| Compound | Case | Method | Remark | Transition level above valence band of amorphous InGa3Zn2O8 (0/-1) [eV] |
|---|---|---|---|---|
| near-interfacial H_i defect in an a-HfO₂/a-InGa₃Zn₂O₈ stack | depth of 0.9 Å in amorphous InGa₃Zn₂O₈ from interface 1, 1 O neighbor(s) in charge state +1, 1 O neighbor(s) in charge state -1 | HISS | one site in one model; a metastable level in HSE06; the glass itself may hold the carrier; includes a wider rearrangement of the stack; the H stays a proton, with its electrons on the stack's own atoms; the same calculation in HSE06 missed its lab check | 3.46 |
| near-interfacial H_i defect in an a-Al₂O₃/a-InGa₃Zn₂O₈ stack | depth of 0.6 Å in amorphous Al₂O₃ from interface 1, 1 O neighbor(s) in charge state +1, 2 O neighbor(s) in charge state -1 | HISS | one site in one model; a metastable level in HSE06; the H stays a proton, with its electrons on the stack's own atoms; the same calculation in HSE06 missed its lab check | 2.59 |